DFT results

At the r2SCAN+rVV10 level, the (10-11) surface of Rb4CaBr6 in R-3c (ending in Rb over Br, from the bulk band edges) shows an ionization energy of 6.31 eV.

According to r2SCAN meta-GGA, a nearest-neighbor C_{Si}–V_{Si} pair in beta-trisilicon tetranitride (remark: the host may rearrange around C_Si–v_Si(-1); C_Si–v_Si can rearrange into a lower defect; v_Si can rearrange into a lower defect) has a binding energy of the complex for C_{Si}× + V_{Si}′ ⇌ (C_{Si}-V_{Si})′ (> 0 is attractive) of 2.00 eV.

At the r2SCAN+U level, the (001) surface plane of SrNiRuO₆ in C2 (top layer a half-occupied layer of Sr, then 3 O) shows an average surface stress (fxx + fyy)/2 (positive in tension) of -1.2 N/m.

According to r2SCAN with HSE06 band edges, the Li_{Cd} defect in CdGeAsP in I2₁2₁2₁ (under the most favorable growth conditions for the defect) has an E_f(q = +1, EF = E_VBM) of 1.39 eV, an E_f(q = 0, EF = E_VBM) of 0.97 eV and an E_f(q = -1, EF = E_VBM) of 0.99 eV.

According to HSE06 hybrid DFT, N on Te's site in Zn2TeSe in P-4m2 has a charge-state transition level (0/1-) referenced to the VBM of 0.07 eV and a charge-state transition level (0/1-) under the CBM of 1.91 eV.

According to r2SCAN meta-GGA, the (010) surface plane of Ba₈RhPtAu₂ in P2/m (top layer Ba₂Pt, then Ba₂Au and, on the other side, top layer Ba₂Au, then Ba₂Rh) has an average surface energy of 0.49 J/m2 and an average isotropic surface stress (positive = tensile) of 0.2 N/m.

According to r2SCAN+U, a randomly substituted solid solution of Sr₃V₁.₅Mn₀.₅O₇ in I4/mmm has an enthalpy of mixing of -12.8 meV per atom, an Ω (regular solution model) of -0.410 eV per shared site, a mass density of 5.27 g/cm^3 and a relative volume deviation from Vegard's law of 0.9 %.

At the r2SCAN+rVV10 with HSE06 band edges level, the As_{Ge} defect in germanium(IV) sulfide in P4₂/nmc shows a number of singly occupied orbitals in the +1 charge state of 0.00, a number of singly occupied orbitals in the 0 charge state of 1 and a number of singly occupied orbitals in the -1 charge state of 0.00.

At the HSE06 hybrid DFT level, the (100) surface plane of MgIn₂F₄ in C2/c (top layer In, then F, from the bulk band edges) shows an ionization energy of 3.98 eV.

At the r2SCAN+rVV10 with HSE06 band edges level, F vacancy in SrTe2F10 in C2/c (site 8f at 0.06 0.25 0.55, in the growth that favours it most) (remark: further charges may be stable) shows an energy of defect formation with the Fermi level at the gap centre of 0.92 eV.

According to r2SCAN+rVV10 with HSE06 band edges, the Eu_{Bi} defect in tetradymite-type Bi₂Te₂Se in R3̄m (under the most favorable growth conditions for the defect) (remark: further charges may be stable) has an E_f(q = 0, EF = E_VBM) of 0.69 eV, an E_f(q = -1, EF = E_VBM) of 0.97 eV and an E_f(q = -2, EF = E_VBM) of 2.19 eV.

According to r2SCAN meta-GGA, the (100) surface plane of C15b ZrNi₅ (top layer a half-occupied layer of Ni, then 2 Ni) has an outward relaxation of surface Ni atoms relative to the slab center of -0.40 angstrom.

At the r2SCAN+rVV10 level, the (102) surface of beta-V2O5 in P21/m (ending in O over V, O, O, O, 2 O, 2 V, 2 O, V and O, from the bulk band edges) shows an electron affinity χ of 7.05 eV. Experiment gives V2O5 (Pmmn) an electron affinity of 6.46 eV.

At the r2SCAN+rVV10 with HSE06 band edges level, the Li_{Cd} defect in Cd₃BeTe₄ in P4̄3m (under the most favorable growth conditions for the defect) shows an E_f(q = +1, EF = E_VBM) of 1.40 eV, an E_f(q = 0, EF = E_VBM) of 0.85 eV and an E_f(q = -1, EF = E_VBM) of 0.98 eV.

At the r2SCAN with HSE06 band edges level, the V_{N} defect in ScWN₃ in R3c (remark: further charges may be stable) shows a charge-state transition level (3+/1+) referenced to the VBM of 2.33 eV and a charge-state transition level (3+/1+) under the CBM of 0.11 eV.

According to r2SCAN with HSE06 band edges, N on O's site in Cs2UO2(P2O7) in Pmmn (site 2b at 0.25 0.75 0.09) has a ZPL (h⁺ capture at q = -1) of 2.25 eV, a relaxation energy for hole capture in charge state -1 of 0.99 eV, an average phonon energy for hole capture in charge state -1 of 69 meV, a lower-bound Huang-Rhys factor for capture of a hole by the defect with charge -1 of 14.5, a classical energy barrier for hole capture by multiphonon emission at charge -1 of 0.40 eV and a PL band maximum ħω_max for radiative capture of a VBM hole in charge state -1 of 1.26 eV.